According to vdW-DF2, MgY₃Al₂ (space group P4/mmm) has a density of states within about 0.2 eV of the Fermi level of 0.607 states/eV per atom.